First-principles data

We ran DFT-r2SCAN on cubic SnAuCu2 (space group Fm-3m) (lattice parameters set to Cu2CoSn values) (remark: doubtful) and found that its D(E) averaged from about 0.2 eV below to about 0.2 eV above EF is 0.197 states/eV per atom and its average vF is 13.32 10⁵ m/s.
We ran DFT-PBEsol on cubic Ca2OsLiO6 (space group Fm-3m) and found that its D(E) averaged from about 0.2 eV below to about 0.2 eV above EF is 0.398 states/eV per atom.
When cubic RuAl2 (space group Fm-3m) is calculated with optB86b-vdW, the D(E) averaged from about 0.2 eV below to about 0.2 eV above EF is 0.410 states/eV per atom, the average vF is 7.699 10⁵ m/s, the polycrystalline shear modulus in the Voigt-Reuss-Hill approximation is 40.59 GPa, the Hill-averaged Young's modulus is 110.3 GPa, the C11 is 185.7 GPa and the C12 is 103.0 GPa.
When trigonal SnNbS2Se2 (space group P3m1) ((0001) biaxial strain, ε = -0.8%) is calculated with vdW-DF-cx, the D(E) averaged from about 0.2 eV below to about 0.2 eV above EF is 0.403 states/eV per atom.
When LaIn3 (space group Pm-3m) is calculated with DFT-PBEsol, the D(E) averaged from about 0.2 eV below to about 0.2 eV above EF is 0.517 states/eV per atom, the average vF is 5.893 10⁵ m/s, the polycrystalline shear modulus in the Voigt-Reuss-Hill approximation is 31.36 GPa, the Hill-averaged Young's modulus is 79.60 GPa, the C11 is 95.82 GPa and the C12 is 38.32 GPa.
We ran rVV10 on a 2D slab of SnSeTe and found that its D(E) averaged from about 0.2 eV below to about 0.2 eV above EF is 0.352 states/eV per atom.
We ran PW91 on cubic BiPtRhLi (space group F-43m) and found that its D(E) averaged from about 0.2 eV below to about 0.2 eV above EF is 0.872 states/eV per atom and its average vF is 2.848 10⁵ m/s.
When rhombohedral MoTi4C5 (space group R-3m) is calculated with DFT-PBEsol, the D(E) averaged from about 0.2 eV below to about 0.2 eV above EF is 0.258 states/eV per atom.
We ran PBEsol+U on tetragonal SnCu2O4 (space group I-42m) and found that its D(E) averaged from about 0.2 eV below to about 0.2 eV above EF is 0.301 states/eV per atom.
When monoclinic NiPd2PtSi4 (space group Pm) ((001) biaxial strain, ε = -2.4%) is calculated with PW91, the D(E) averaged from about 0.2 eV below to about 0.2 eV above EF is 0.308 states/eV per atom, the strain energy per atom is 12.53 meV per atom and the average of the two in-plane principal stresses (tension taken as positive) is -5.519 GPa.
We ran DFT-PBE on PdNiGe (space group P3m1) (+0.8% biaxial strain in the (0001) plane) and found that its D(E) averaged from about 0.2 eV below to about 0.2 eV above EF is 0.532 states/eV per atom, its strain energy per atom is 0.720 meV per atom and its average of the two in-plane principal stresses (tension taken as positive) is 1.015 GPa.
We ran DFT-r2SCAN on Sr2CuCl4I2 (space group I4/mmm) (at 4.5 GPa) and found that its D(E) averaged from about 0.2 eV below to about 0.2 eV above EF is 0.215 states/eV per atom.